DFT results

Task: estimate the GGA-PBEsol result for a neutral C interstitial in Y3Pd8Cu (space group Cm) (36-atom cell).
Answer: density of states within about 0.4 eV of the Fermi level 0.479 states/eV per atom